DFT results

When a surface Ti atom (bonded to 9 Ti, and to O and Ru of the adsorbate; 0.2 Å below the adsorbate-free surface's top heavy atom; one of 2 alike) beside reacted RuO4 (split into ORu (on Ti) and 3 × O (on Ti)) on clean (0001) surface of titanium (coverage 0.84 per nm²) is calculated with r²SCAN on r²SCAN+rVV10 geometries (remark: other products may be lower), the Q_Bader of Ti (ground state) is 0.52 e, the Bader charge of Ti with the core hole (hole charge included) is -0.29 e and the initial-state ΔBE(Ti 2p3/2) range across like atoms (max − min) is 0.08 eV.
We ran r²SCAN on r²SCAN+rVV10 geometries on a surface Ti atom (bonded to 4 O and F, and to I of the adsorbate; 1.7 Å below the adsorbate-free surface's top heavy atom) beside reacted SiH2I2 (split into FH2ISi (with F from the slab, with no bond to the surface) and I (on Ti)) on fluorinated anatase TiO2(101), with 5.2 terminal F and 5.2 bridging F per nm² (coverage 0.86 per nm²) (remark: other products may be lower) and found that its Q_Bader of Ti (ground state) is 2.19 e.
When a surface Ti atom (bonded to H and 5 N; 0.1 Å above the adsorbate-free surface's top heavy atom) beside the adsorbed product of the step N2H4 → NHNH2* + H* (N2H4 dissociates at a bond to H) on bare TiN(100) surface (coverage 0.86 per nm²) is calculated with r²SCAN on r²SCAN+rVV10 geometries (remark: the program warned about the relaxation's electronic state; the product may have lower forms), the Q_Bader of Ti (ground state) is 1.89 e and the Bader charge of Ti with the core hole (hole charge included) is 1.50 e.